First-principles data

When the perovskite modification of LaAlO3 (film orientation: (111), biaxial strain: 0%, SG: C2/c) is calculated with PBEsol (remark: not checked against measurements), the lowest zone-center optical phonon frequency of the 20-atom cell without LO-TO splitting is 39 cm-1 and the Gamma-point frequency of the top optical branch (20-atom cell, nonanalytic term omitted) is 752 cm-1.
We ran optB88-vdW on rev-vdW-DF2 geometries on an ordered monolayer of the sulfonic acid C8H18O3S (R-SO3H → RSO3* + H*, R = octyl, H* on a surface anion) on bare (101)-oriented anatase TiO2 substrate (remark: not checked against measurements; a small difference, which magnifies errors) and found that its reaction energy per additional molecule as coverage goes from 2.58 to 3.45 nm⁻² (negative if favourable) is -2.6 eV and its reaction energy per additional molecule as coverage goes from 3.45 to 5.17 nm⁻² (negative if favourable) is -1.8 eV.
We ran HSE06//r2SCAN+rVV10 on the removal of one surface atom as SiCl4(g) on α-cristobalite SiO2(101) carrying 4.9 Q3 silanols per nm², with 4.9 OH per nm² exchanged for Cl (surface area of 1.63 nm² per cell) (remark: not checked against measurements; an upper bound) and found that its energy required for removal at the least strongly held site found, any ligands being taken from the surface is 12.77 eV.
When AlHF2(a) → AlHF(a) + F(a) on the Al-terminated (110) face of Al3Ta is calculated with RPBE//rev-vdW-DF2 (remark: this method puts whole depositions too far uphill), the energy change of the surface reaction, each species adsorbed on its own is 0.71 eV.